V-phase AlSc2Si2, crystal structure from r2SCAN
functional: r2SCAN + Boltzmann transport with a constant mean free path
remark: not checked against measurements
orbital MR (B ⊥ I, Bλ = 100 T nm, three-axis average): 1.7 %
orbital MR (B ⊥ I, Bλ = 1000 T nm, three-axis average): 29 %
longitudinal orbital MR ratio [ρ(B) − ρ(0)]/ρ(0) at Bℓ = 100 T nm, three-axis mean: 0.95 %
longitudinal orbital MR ratio [ρ(B) − ρ(0)]/ρ(0) at Bℓ = 1000 T nm, three-axis mean: 19 %

W2CoB2 in Immm, r2SCAN structure, axes a < b < c
functional: PBEsol + Boltzmann transport with a constant mean free path
remark: not checked against measurements
orbital MR (B ⊥ I, Bλ = 100 T nm, three-axis average): 1.2 %
orbital MR (B ⊥ I, Bλ = 1000 T nm, three-axis average): 34 %
longitudinal orbital MR ratio [ρ(B) − ρ(0)]/ρ(0) at Bℓ = 100 T nm, three-axis mean: 0.44 %
longitudinal orbital MR ratio [ρ(B) − ρ(0)]/ρ(0) at Bℓ = 1000 T nm, three-axis mean: 13 %